Calculated properties

Compound & Space group & Case & Method & Remark & Result & measured \\
\hline
Pd9AuSn2 & P-3m1 & - & SG4 & - & calculated band-gap energy 0.0 eV & - \\
rhombohedral AgKCl$_{3}$ & R$\bar{3}$c & R3c symmetry prior to optimization & r²SCAN & - & DOS within ~0.2 eV of E$_{F}$ 0.267 states/eV per atom; ΔE relative to R$\bar{3}$c 0.00 meV/atom & - \\
Ti8Cr & I4/mmm & - & PBEsol & - & cell volume per atom 16 Å³/atom & - \\
tetragonal Al$_{2}$CS & I$\bar{4}$2d & - & r²SCAN & - & ΔH$_{f}$ -0.8 eV per atom & - \\
bcc Cu & - & at a pressure of 2 GPa & r²SCAN & - & DOS within ~0.2 eV of E$_{F}$ 0.293 states/eV per atom; average electron speed at the Fermi level 11.34 10⁵ m/s; elastic tensor component C$_{11}$ 167.0 GPa; elastic tensor component C$_{12}$ 174.1 GPa; elastic tensor component C$_{44}$ 117.0 GPa & - \\
orthorhombic InCuSbSe$_{4}$ & Imma & - & r²SCAN & - & ΔH$_{f}$ -0.4 eV per atom & - \\
ZrHgS2 & R-3m & - & PBEsol & - & ΔH$_{f}$ -1.2 eV per atom & - \\
tetragonal GaYH$_{4}$F$_{2}$ & I4/mmm & - & SevenNet-0 (machine-learned potential) & - & ΔH$_{f}$ -1.1 eV per atom & - \\
MgZn2WN4 & I-42m & - & PET-MAD-S 1.6 (machine-learned potential) & - & elastic tensor component C$_{44}$ 91.57 GPa; Hill-averaged Poisson ratio 0.294; longitudinal wave velocity of the polycrystalline aggregate 5.934 km/s; transverse elastic wave velocity in the polycrystal 3.205 km/s; Debye characteristic temperature from elastic data 461.0 K & - \\
hexagonal TaHfSi & P$\bar{6}$2m & - & LDA & - & DOS within ~0.2 eV of E$_{F}$ 0.906 states/eV per atom & - \\
Pd5Ni & C2/m & - & PBEsol & - & Ni-site bond length averaged over the 12 nearest neighbours 2.701 Å & - \\
MoPt3 & Pm-3m & -0.75% biaxial strain in the (001) plane & SevenNet-0 (machine-learned potential) & - & strain energy per atom 0.871 meV/atom; mean in-plane stress σ$_{∥}$ (positive = tensile) -1.203 GPa & - \\
Ti2Co3Ni2Al3 & P4mm & - & PBEsol & - & ΔH$_{f}$ -0.6 eV per atom & - \\
monoclinic GaCd$_{2}$AgSe$_{4}$ & Cm & - & r2SCANh & - & calculated band-gap energy 0.6 eV & GaCd2AgSe4 (phase not stated): band gap = 1.7 eV (293 K, approximate value) \\
hexagonal AuTi$_{4}$C$_{2}$As & P$\bar{6}$m2 & - & PET-OMat-S (machine-learned potential) & - & wavenumber of the lowest-lying optical phonon at the Brillouin zone centre (negative if imaginary) 72.00 cm^-1 & - \\
tetragonal Lu$_{2}$Ca$_{2}$O$_{5}$ & P4/mmm & - & PBEsol & - & ΔH$_{f}$ -3.0 eV per atom & - \\
orthorhombic CuSrO$_{2}$ & Cmcm & uniaxial [001] strain of -1.2% & r²SCAN & - & cell volume per atom 14 Å³/atom & - \\
Y4PdAu2Zn & R-3m & -1% uniaxial strain along [11-20] & PBEsol+DMFT & - & largest persistent d-electron local moment in the paramagnet 0.006 Bohr magnetons; maximum instantaneous local moment of a d shell 0.729 Bohr magnetons; quasiparticle mass renormalisation 1.001 & - \\
cubic InGaCuPt & F$\bar{4}$3m & - & r²SCAN & - & DOS within ~0.2 eV of E$_{F}$ 0.233 states/eV per atom; average electron speed at the Fermi level 11.40 10⁵ m/s & - \\
tetragonal Hf$_{3}$Ba$_{4}$Se$_{10}$ & I4/mmm & - & SevenNet-l3i5 (machine-learned potential) & without LO-TO splitting & ω$_{max}$(Γ) 228 cm^-1 & - \\
Pd2Te3 & R-3m & - & rVV10 & - & bulk modulus B$_{0}$ 64 GPa & - \\
tetragonal Ca$_{2}$Sr$_{2}$Sb$_{2}$S & I4/mmm & +6.75% shear, axes [001] and [110] & r²SCAN & - & electron band mass 0.29 m₀ & - \\
orthorhombic MoNbTaZrS$_{8}$ & Pmm2 & - & PBEsol & doubtful: a missing or small moment may come from starting with too little spin, or none & net spin moment 0.0 μB per atom & - \\
MgZnSnO4 & Cm & - & r²SCAN & - & crystal density 5.093 g/cm^3; average nearest-neighbor distance ⟨d$_{NN}$⟩ 1.955 Å; lattice parameter along the a axis 11.11 Å; lattice constant b 3.268 Å; c-axis lattice parameter 5.139 Å; β angle of the conventional unit cell 107.7 deg & - \\